DFT results

In (P63/mmc) by DFT-PBEsol (remark: doubtful) -> density of states within about 0.2 eV of the Fermi level 0.456 states/eV per atom, mean Fermi velocity 10.40 10⁵ m/s
B2 HfRu (Pm-3m), -3% biaxial strain in the (110) plane by revPBE -> density of states within about 0.2 eV of the Fermi level 0.230 states/eV per atom
Ta$_2$TiMoC$_2$ (tantalum titanium molybdenum carbide) (P3m1, no. 156) by DFT-PBEsol -> density of states within about 0.2 eV of the Fermi level 0.577 states/eV per atom
intermetallic Zr$_2$Cr$_2$WRe (C2/m, no. 12) by PBE+rVV10L -> density of states within about 0.2 eV of the Fermi level 0.590 states/eV per atom
GeSi$_3$C$_3$Sn (P3m1, no. 156), +3% biaxial strain in (0001), no Poisson relaxation by AM05 -> density of states within about 0.2 eV of the Fermi level 0.117 states/eV per atom
Ba$_2$RuNbO$_6$ (barium ruthenium niobium oxide) (P4/mmm, no. 123), 1.5 GPa by SCAN -> density of states within about 0.2 eV of the Fermi level 0.271 states/eV per atom, spin polarisation near the Fermi level 7.90 %, largest spin moment on one atom 0.106 μB
BaTiPCl (R3m, no. 160) by DFT-PBE (remark: doubtful) -> density of states within about 0.2 eV of the Fermi level 0.580 states/eV per atom
YPt$_2$InP (yttrium platinum indium phosphide) (P4/nmm, no. 129) by DFT-PBEsol -> density of states within about 0.2 eV of the Fermi level 0.653 states/eV per atom
intermetallic AlSn (R-3m, no. 166) by PBE+D3(BJ) -> density of states within about 0.2 eV of the Fermi level 0.476 states/eV per atom, mean Fermi velocity 14.12 10⁵ m/s, energy relative to the C2/m structure 53.19 meV/atom
intermetallic Li$_4$Mg$_2$PbSn (R-3m, no. 166), under uniaxial strain of -1.5% in the [0001] direction by DFT-PBEsol -> density of states within about 0.2 eV of the Fermi level 0.226 states/eV per atom
ScVC2 (R-3m) by DFT-PBE -> density of states within about 0.2 eV of the Fermi level 0.219 states/eV per atom, mean Fermi velocity 4.064 10⁵ m/s
intermetallic Lu$_3$NiGa$_5$ (P-62m, no. 189), under uniaxial strain of -0.5% in the [0001] direction by DFT-PBE -> density of states within about 0.2 eV of the Fermi level 0.276 states/eV per atom, energy relative to the unstrained cell 0.259 meV/atom, uniaxial stress, positive in tension -0.727 GPa
NbSiCSn (R3m, no. 160) by rev-vdW-DF2 -> density of states within about 0.2 eV of the Fermi level 0.699 states/eV per atom
D022-TiGa3 (I4/mmm), -3% uniaxial strain along [110] by DFT (r2SCAN) -> density of states within about 0.2 eV of the Fermi level 0.305 states/eV per atom, mean Fermi velocity 6.451 10⁵ m/s, energy relative to the unstrained cell 12.70 meV/atom, uniaxial stress, positive in tension -9.087 GPa
PtRu$_3$Ge$_2$Si$_2$ (Amm2, no. 38) by DFT-PBEsol -> density of states within about 0.2 eV of the Fermi level 0.446 states/eV per atom
CdTiO$_2$S (P4/mmm, no. 123) by optB88-vdW -> density of states within about 0.2 eV of the Fermi level 0.143 states/eV per atom
Hf$_2$TaNiSi$_4$ (hafnium tantalum nickel silicide) (Pm, no. 6) by r²SCAN+rVV10 -> density of states within about 0.2 eV of the Fermi level 0.403 states/eV per atom
intermetallic RhCoPtAl$_3$ (P4mm, no. 99) by vdW-DF2 -> density of states within about 0.2 eV of the Fermi level 0.390 states/eV per atom, spin polarisation near the Fermi level 23.14 %, largest spin moment on one atom 0.739 μB
rock-salt ScAs (Fm-3m, no. 225) by DFT (LDA) -> density of states within about 0.2 eV of the Fermi level 0.141 states/eV per atom
intermetallic PdIn (Pm-3m, no. 221) by DFT-PBEsol -> density of states within about 0.2 eV of the Fermi level 0.347 states/eV per atom, mean Fermi velocity 10.45 10⁵ m/s
intermetallic Fe$_2$CoPd (P4/mmm, no. 123) by AM05 -> density of states within about 0.2 eV of the Fermi level 0.968 states/eV per atom, mean Fermi velocity 3.650 10⁵ m/s, spin polarisation near the Fermi level -66.41 %, largest spin moment on one atom 2.758 μB
intermetallic NbMo (R-3m, no. 166) by LAK -> density of states within about 0.2 eV of the Fermi level 0.792 states/eV per atom, mean Fermi velocity 6.516 10⁵ m/s
WSnS$_2$Se$_2$, ultrathin sheet by DFT-PBE -> density of states within about 0.2 eV of the Fermi level 0.253 states/eV per atom
Mn$_3$Te$_4$ (manganese telluride) (R-3m, no. 166), with the lattice vectors of Pt$_3$Te$_4$ by rev-vdW-DF2 -> density of states within about 0.2 eV of the Fermi level 0.832 states/eV per atom, spin polarisation near the Fermi level 25.84 %, largest spin moment on one atom 3.345 μB
InFeSeTe (P3m1) by rev-vdW-DF2 -> density of states within about 0.2 eV of the Fermi level 0.756 states/eV per atom, spin polarisation near the Fermi level -48.90 %, largest spin moment on one atom 2.384 μB
AlBNAs (R3m, no. 160), 0.5 GPa by LAK -> density of states within about 0.2 eV of the Fermi level 0.142 states/eV per atom
Cr$_2$CN (P-6m2, no. 187) by DFT-PBEsol -> density of states within about 0.2 eV of the Fermi level 0.458 states/eV per atom
TaNbNi$_2$Si$_4$ (tantalum niobium nickel silicide) (Pmmm, no. 47), 2.5 GPa by DFT (LDA) -> density of states within about 0.2 eV of the Fermi level 0.303 states/eV per atom
NbWS$_4$ (niobium tungsten sulfide) (Cm, no. 8) by LDA (VWN) -> density of states within about 0.2 eV of the Fermi level 0.459 states/eV per atom
CaHfPd4P4 (C2/m) by DFT-PBE -> density of states within about 0.2 eV of the Fermi level 0.312 states/eV per atom
intermetallic AuBi$_2$ (Fm-3m, no. 225), with the lattice vectors of AuIn$_2$ by PBE+D3(BJ) -> density of states within about 0.2 eV of the Fermi level 0.224 states/eV per atom, mean Fermi velocity 14.37 10⁵ m/s
CsCl-type AgZn by MS2 -> density of states within about 0.2 eV of the Fermi level 0.234 states/eV per atom, mean Fermi velocity 15.14 10⁵ m/s